Q: What does PET-OMat-S+D3(BJ) (machine-learned potential) give for monoclinic PtHfS₂Se₂ [Pm, monoclinic]?
A: The bulk modulus is 42 GPa.